Task: estimate the rev-vdW-DF2 on r²SCAN+rVV10 geometries result for the reaction Si-C + H2O → Si-OH + H-C of one molecule with one Si-C bond in hydrogenated amorphous silicon carbonitride (SiCN:H) with 21% H (modelled as Si46N32C26H28) (at one 1.92 Å bond picked as typical, with the attacked Si bonded to 1 H, 1 N and 2 C, and the leaving C to 4 Si at angles of 97°, 111° and 119° to the bond) (remark: the same calculation in r2SCAN+rVV10 missed its lab check on reaction energies; the glass is a bond-switching model; this glass's gap and easiest reactions may be those of defects).
Answer: energy of the product minus that of the free molecule plus the empty glass -0.48 eV

Task: estimate the HSE06 (partly with r²SCAN force constants) + T-matrix and Boltzmann transport result for a substitutional As atom in cubic diamond (C) (charge +1, no free-carrier scattering) (remark: the same calculation in r2SCAN missed its lab check on dopants that give free carriers; from a small supercell, whose images affect the defect strongly).
Answer: critical defect concentration for a 10% drop in κL at 300 K 1.3e+18 cm^-3 and critical defect concentration for a 50% drop in κL at 300 K 2.1e+19 cm^-3

Q: What does transition-state theory with Eckart tunneling on PW6B95-D3(BJ)//ωB97X-D3(BJ) give for the gas-phase silylation Ru(CH3)Cp(CO)2 + Si2H6 → Ru(SiH3)Cp(CO)2 + SiH3CH3 (remark: not checked against measurements; part of the path wasn't followed, so the barrier may be higher)?
A: The log10 of the bimolecular rate constant in cm³/(molecule·s) at 100 °C (high-pressure limit) is -34.9, the log10 of the bimolecular rate constant in cm³/(molecule·s) at 200 °C (high-pressure limit) is -30.8, the log10 of the bimolecular rate constant in cm³/(molecule·s) at 300 °C (high-pressure limit) is -28.1 and the log10 of the bimolecular rate constant in cm³/(molecule·s) at 400 °C (high-pressure limit) is -26.1.

Task: estimate the r²SCAN+rVV10 result for P42/nmc-phase ZrO2 with 3.12% Al and 3.12% Sc cation substitution, compensated by vacancies on 1.56% of the O sites (stress-free, one quasi-random Zr30AlScO63 cell).
Answer: effective coordination number of Al 4.0, mean bond distance of Al to its bonded neighbours 1.827 angstrom, effective coordination number of Zr 6.7, mean bond distance of Zr to its bonded neighbours 2.153 angstrom, effective coordination number of Sc 6.2 and mean bond distance of Sc to its bonded neighbours 2.143 angstrom

Task: estimate the DFT (r2SCAN) result for a Ga atom (bonded to 4 O and 1 H; to 4 O without the defect; 1.66 Å from the defect) at interstitial H (charge -1; as H on metal; nearest metals Ga at 1.6 Å, Ga at 1.7 Å, Ga at 2.9 Å, Ga at 3.1 Å and Ga at 3.2 Å) in amorphous InGaZnO_x (In/Ga/Zn molar ratio 1/4/1) (remark: such values missed their lab check; a learned potential made the glass; usually not the lowest form at this charge).
Answer: C_Q (e²qQ/h) of ⁷¹Ga 15.9 MHz and EFG asymmetry parameter η 0.17

Q: What does DFT (LDA) give for polar orthorhombic (Pca21) ZrO2 with Ti on 3.12% of the cation sites (stress-free, one quasi-random Zr31TiO64 cell, lowest unconstrained path found for polarization reversal in 32 formula units) (remark: not checked against measurements; its saddle is one of uniform reversal)?
A: The activation barrier for ferroelectric switching is 34.4 meV per formula unit.

Task: estimate the r²SCAN+rVV10 result for the reaction C2H5* → H* + C2H4(g) (β-hydride elimination; the group's β H atom goes to a surface Ge atom that is two bonds from its site) at the two atoms of one dimer (Ge-C2H5 and Ge-H) on Ge-terminated Si(001)-(2×1), clean apart from the reaction site, with Ge as the top atomic layer (2.36 nm² cell) (remark: a state with two lone dangling bonds may have a lower, spin-polarized form; its electronic state is in doubt).
Answer: zero-point energy correction to the reaction energy to the separated products -0.18 eV

Task: estimate the RPA@PBEsol//r²SCAN+rVV10 result for the reaction OH(surface) + HCl(g) → Cl(surface) + H2O(g) on hydroxylated α-Al2O3(0001), with 15.3 bridging OH per nm², after replacing 0.7 OH per nm² by Cl (1.37 nm² cell) (remark: not checked against measurements).
Answer: avg. reaction energy, zero to current coverage 0.40 eV

Q: What does a collision-limit estimate on ωB97M-V//PBE0-D3(BJ) give for the gas-phase reaction Pb(OMe)4 → Pb(OMe)3 + OMe (remark: not checked against measurements)?
A: The log10 of the upper-bound first-order rate constant (s⁻¹) in the high-pressure limit at 200 °C is 0.2, the log10 of the upper-bound first-order rate constant (s⁻¹) in the high-pressure limit at 300 °C is 3.5 and the log10 of the upper-bound first-order rate constant (s⁻¹) in the high-pressure limit at 400 °C is 5.8.

Task: estimate the RPBE//rev-vdW-DF2 result for CH2CHCH2 adsorbed on Ru(0001) (remark: the same calculation in rev-vdW-DF2 missed its lab check).
Answer: formation energy referenced to gas-phase CH4 and H2 3.05 eV

Q: What does rev-vdW-DF2 with HSE06 band edges give for Al on Zn's site in ZnTe (F-43m) (with the pure elements as reservoirs) (remark: not checked against measurements)?
A: The formation energy ΔEf with the Fermi level at the center of the bandgap is 0.37 eV and the stable charge state q at midgap EF is 1 e.

Task: estimate the PBE0-D3(BJ) result for gaseous [Mg(SMe)2]2.
Answer: r_min(Mg–S), centre to ligand 2.308 angstrom, longest Mg-S bond length, centre to ligand 2.604 angstrom, intrinsic atomic orbital (IAO) charge of the central Mg atom 1.42 e, central-atom Mg charge from Bader charge analysis 1.63 e and M···M distance (M = central atom) 2.756 angstrom